According to DFT-LDA, a bilayer of H-WSTe (Te-W-S from the bottom) on H-WSTe (S-W-Te from the bottom) sliding from AbA BcB to AbA CaC stacking (sites lettered from the bottom, anions in capitals) (remark: not checked against measurements; the LDA lacks long-range dispersion) has an interlayer binding energy of 12.06 meV/Å^2.
At the ωB97M-V/SMD//B3LYP-D4 level, the aqueous oxidation of the Ge-Ge bond of Ge(OH)3-GeH3 (a cluster model of germanium) by H2O2 with NH3 (3 further explicit waters, etchant at 1 mol/L, its parts already together, multistep oxidation) (remark: this method missed its lab check; the change with temperature is unreliable; probably too high, as this functional overestimates saddles with a long O-O bond; ωB97M-V's barriers for Ge and SiGe are far above those from measured etch rates) shows a Gibbs free energy of activation ΔG‡ at 80 °C for the greatest climb from the reactants or any previously reached minimum of 116.7 kJ/mol and a base-10 logarithm of the per-bond Eyring rate in s⁻¹ at 80 °C and a pre-associated etchant concentration of 1 mol L⁻¹ of -4.4.
At the PW6B95-D3(BJ)//ωB97X-D3(BJ) level, the reactant complex of the gas-phase protolysis Ta(NH2)3Cl2 + NH3 → Ta(NH2)4Cl + HCl (singlet) (remark: not checked against measurements) shows an enthalpy relative to the separated reactants at 298 K of -76.8 kJ/mol.
At the RPBE//rev-vdW-DF2 level, the CH₃CH(CH₃)NC(CH)NCH(CH₃)CH₃ adsorbate on the Co/Si-terminated CoSi₂(110) facet (remark: the same calculation in rev-vdW-DF2 missed its lab check) shows a formation energy taking CH₄(g), NH₃(g) and H₂(g) as reference states of 9.61 eV.